DFT results

compound; space group; system; method; remark; result
Ga2TeSe; P63mc; sheet, 3 layers; r²SCAN+D3(BJ); doubtful; ionization energy 4.66 eV
AuInO2; R-3m; (10-10) surface, 3.8 Å film; DFT-PBEsol; -; surface energy σ 1.23 J/m²
hexagonal NbS2; P63/mmc, No. 194; Bi at the Nb position (BiNb), 1 in 8; DFT-PBE; doubtful: the cells may differ in a second way, such as a distortion that only some of them made, so their differences needn't come from the stated change; density of states within about 0.4 eV of the Fermi energy 0.541 states/eV per atom
Ru2Co3Rh; P3m1; -; DFT-PBEsol; -; "ρ_calc 11.10 g/cm³; mean NN distance 2.505 angstrom; a-axis lattice constant 2.592 angstrom; c-axis lattice parameter 12.39 angstrom; average distance d_avg from Co to the 12 nearest atoms 2.552 angstrom; average distance d_avg from Rh to the 12 nearest atoms 2.606 angstrom"
K4HgP2; R-3m; (11-20) surface, 8.4 Å film; PET-OMat-S (machine-learned potential); -; surface energy σ 0.26 J/m²
CdHfO3; C2/m; (001) surface, 14.1 Å film; DFT (LDA); doubtful: it includes the strain energy of another functional's geometry; surface energy σ 1.14 J/m²
cubic Ba2ZrTiO6; Fm-3m, No. 225; neutral Zr vacancy defect (VZr), 40-atom cell; DFT-PBE; doubtful: the moment doesn't fit the electron count, so bands are partly filled on this k-mesh; "net spin magnetic moment per cell 3.334 μ_B; max. atomic spin moment m_s 0.324 μ_B"
Li3In; Fm-3m; -; MACE-MPA-0 (machine-learned potential); -; formation energy from the elements -0.25 eV per atom
trigonal TiOsP; P31m, No. 157; neutral Ti vacancy defect (VTi), 27-atom cell; SCAN; -; density of states within about 0.4 eV of the Fermi energy 0.384 states/eV per atom
trigonal In3Al2GaN6; P31m, No. 157; -; DFT-PBE; -; "theoretical Vickers hardness (H_v, empirical model) 11.05 GPa; polycrystalline longitudinal sound velocity 6.561 km s⁻¹; polycrystalline shear wave velocity 3.592 km s⁻¹; elastic Debye temperature θ_D 501.2 K"
CaMgH4; P21/m; (001) surface, 12.0 Å film; DFT-PBE; -; surface energy σ 0.19 J/m²
hexagonal Na3Sb; -; (0001) face, 14.3 Å film; DFT (r2SCAN); -; surface energy σ 0.30 J/m²